rev-vdW-DF2 predicts that the Ag adatom defect in free-standing monolayer MoSe2 (2H phase) (remark: not checked against measurements) has a binding energy of the free neutral atom to the sheet (positive if bound) of 0.70 eV.
r2SCAN+rVV10 gives an adatom of Au on free-standing monolayer WS2 (2H) under 2% biaxial compression (remark: not checked against measurements) a binding energy of the free neutral atom to the sheet (positive if bound) of 0.96 eV.
rev-vdW-DF2 predicts that the Ta adatom defect in free-standing monolayer WSe2 (2H phase) (remark: the same atoms are lower as another defect; not checked against measurements) has a binding energy of the free neutral atom to the sheet (positive if bound) of 2.86 eV.
rev-vdW-DF2 gives In adatom defect on a suspended 1T-SnS2 monolayer (remark: depends on the cell's size; not checked against measurements) a binding energy of the free neutral atom to the sheet (positive if bound) of 2.56 eV.
rev-vdW-DF2 gives the O adatom on freestanding 1L-MoS2 (2H, biaxial strain ε = +4%) (remark: not checked against measurements) a binding energy of the free neutral atom to the sheet (positive if bound) of 3.74 eV.
rev-vdW-DF2 predicts that the N adatom defect in free-standing monolayer MoTe2 (2H phase) (remark: the same atoms are lower as another defect; not checked against measurements) has a binding energy of the free neutral atom to the sheet (positive if bound) of 1.41 eV.